{"formula": "orthorhombic Hf2BC3", "sg": "Imm2", "xc": "MACE-MPA-0 (machine-learned potential)", "average volume per atom [Å^3/atom]": 9}
{"formula": "sphalerite-type cadmium telluride", "case": "Ru at the Cd position (Ru_Cd), 1 in 16", "xc": "r2SCAN+D3(BJ)-ATM", "net μ_spin per cell [μB]": 2, "highest spin moment of any atom [μB]": 1.496}
{"formula": "orthorhombic Sc-Hf-Ag compound ScHfAg", "sg": "Pnma", "case": "(010)-oriented surface, 9.5 Å film", "xc": "HSE06 hybrid DFT", "density of states within about 0.2 eV of the Fermi energy [states/eV per atom]": 0.693}
{"formula": "MgAlB4", "sg": "P6/mmm", "case": "Ag substituting for Mg, 1 in 4", "xc": "r2SCAN meta-GGA", "unit-cell parameter a [Å]": 3.031, "unit cell dimension c [Å]": 6.812, "average distance from the dopant site to its 12 nearest neighbors [Å]": 2.559, "lattice volume change on a per-atom basis [%]": 1.770}
{"formula": "rhombohedral Na3LaCl6 (sodium lanthanum chloride)", "sg": "R-3", "case": "neutral Na vacancy (V_Na) (site 1 of 2), 30-atom cell", "xc": "r2SCAN meta-GGA", "calculated widest DOS gap near the Fermi level EF [eV]": 5.032, "calculated occupied-unoccupied gap [eV]": 0.000}
{"formula": "tetragonal Ta-Mo-Ga compound Ta2MoGa2", "sg": "P4/mbm", "case": "(100)-oriented surface, 13.4 Å film", "xc": "r2SCAN meta-GGA", "surface energy [J/m^2]": 2.7}
{"formula": "triclinic ZnN6 (zinc nitride)", "sg": "P1", "case": "neutral Zn vacancy (V_Zn), 28-atom cell, Zn-rich", "xc": "r2SCAN meta-GGA", "formation energy E_f [eV]": 5.0}
{"formula": "monoclinic Ba-Cu-Zn compound Ba2Cu4Zn5", "sg": "C2/m", "case": "(001)-oriented surface, 6.2 Å film", "xc": "r2SCAN meta-GGA", "average distance from each atom to its closest neighbor [Å]": 2.589, "film thickness t from the outermost nuclear positions [Å]": 5.543, "smallest interatomic separation [Å]": 2.365}
{"formula": "rhombohedral Ni-Au-Bi compound Ni3AuBi8", "sg": "R-3", "case": "(0001)-oriented surface, 11.2 Å film", "xc": "HISS", "remark": "doubtful: the cells may differ in a second way, such as a distortion that only some of them made, so their differences needn't come from the stated change", "work function φ [eV]": 4.3}
{"formula": "YZrZn2", "sg": "Fm-3m", "case": "(110) surface, 4.8 Å film", "xc": "r2SCAN meta-GGA", "remark": "doubtful: the average over energy may be far from the value at the Fermi level itself, and can even change the other way", "density of states within about 0.2 eV of the Fermi energy [states/eV per atom]": 1.089}
{"formula": "orthorhombic Au-In compound Au5In3", "sg": "Cmcm", "xc": "r2SCAN meta-GGA", "density of states within about 0.4 eV of the Fermi energy [states/eV per atom]": 0.296}
{"formula": "triclinic TaNbAsP", "sg": "P1", "case": "Sn at the P position (Sn_P) (next to 2 Nb and 4 Ta), 1 in 12", "xc": "HSE06 hybrid DFT", "substitution energy [eV]": 3.5}
{"formula": "trigonal Ac2SiBr2", "sg": "P-3m1", "case": "free-standing 2D crystal, 2 layers", "xc": "HSE06+D3(BJ)", "calculated minimum vertical band gap [eV]": 0.914}
{"formula": "La5IrGa2", "sg": "Pbam", "case": "(010) surface, 18.1 Å film", "xc": "GGA-PBEsol", "work function φ [eV]": 2.8}
{"formula": "cubic Cu3AsS4", "sg": "P-43m", "case": "neutral K interstitial (K_i), 32-atom cell, from the pure elements", "xc": "PET-OMat-S (machine-learned potential)", "formation energy E_f [eV]": 1.0}
{"formula": "monoclinic PbBiO2F", "sg": "P21/m", "case": "(001)-oriented surface, 14.4 Å film", "xc": "HSE06 hybrid DFT", "calculated minimum vertical band gap [eV]": 3.521}
{"formula": "alpha-zinc orthovanadate", "case": "Cu at the vanadium position (Cu_V), 1 in 4", "xc": "GGA-PBEsol", "net μ_spin per cell [μB]": 3.955, "highest spin moment of any atom [μB]": 0.970}
{"formula": "tetragonal MnAg3Se4 (manganese silver selenide)", "sg": "I-42m", "case": "(100)-oriented surface, 5.8 Å film", "xc": "AM05", "magnetic moment [μB per atom]": 0.2}
{"formula": "tetragonal Mg2ZrRh4Ge (magnesium zirconium rhodium germanide)", "sg": "P4/mmm", "case": "Nb at the Zr position (Nb_Zr), 1 in 4", "xc": "MS1", "substitution energy [eV]": 1.2}
{"formula": "Mg3GaAlN4", "sg": "Cc", "case": "neutral Ga vacancy, 36-atom cell", "xc": "BEEF-vdW", "remark": "doubtful", "net μ_spin per cell [μB]": 2.927}
{"formula": "Ti4TaN4", "sg": "I4/m", "xc": "WC", "calculated bandgap [eV]": 0.0}
{"formula": "orthorhombic LaNiSnSi (lanthanum nickel tin silicide)", "sg": "Cmcm", "case": "(001)-oriented surface, 8.6 Å film", "xc": "MACE-MPA-0 (machine-learned potential)", "surface energy [J/m^2]": 0.8}
{"formula": "InAl3P2As2", "sg": "P-4m2", "case": "neutral As-on-P antisite, 32-atom cell", "xc": "HSE06 hybrid DFT", "calculated widest DOS gap near the Fermi level EF [eV]": 1.932, "calculated occupied-unoccupied gap [eV]": 1.932}
{"formula": "rhombohedral Sc3Ge2 (scandium germanide)", "sg": "R-3", "case": "neutral Sc self-interstitial (Sc_i), 30-atom cell", "xc": "r2SCAN+rVV10", "density of states within about 0.4 eV of the Fermi energy [states/eV per atom]": 0.710}